## CuBO2 in I-42d, #122
r²SCAN with spin–orbit coupling results
r²SCAN energy gap with spin-orbit interaction: 1.09 eV

## Rb2HgBrCl3 in Immm
r²SCAN with spin–orbit coupling results
r²SCAN energy gap with spin-orbit interaction: 1.47 eV

## La6Al2GeS14 in P3, #143
r²SCAN with spin–orbit coupling results
r²SCAN energy gap with spin-orbit interaction: 2.40 eV

## C11H10N2O6 in P-1
r²SCAN with spin–orbit coupling results
r²SCAN energy gap with spin-orbit interaction: 2.49 eV

## BaSn2BrF5 in P4/nmm
r²SCAN with spin–orbit coupling results
r²SCAN energy gap with spin-orbit interaction: 2.92 eV

## Ba3CaBi2O9 in Immm
r²SCAN with spin–orbit coupling results
r²SCAN energy gap with spin-orbit interaction: 1.06 eV

## Cu2MgSiTe3S in Cm, #8
r²SCAN with spin–orbit coupling results
r²SCAN energy gap with spin-orbit interaction: 1.11 eV

## Zn2As2O7 (zinc pyroarsenate) in C2/c, #15
r²SCAN with spin–orbit coupling results
r²SCAN energy gap with spin-orbit interaction: 2.78 eV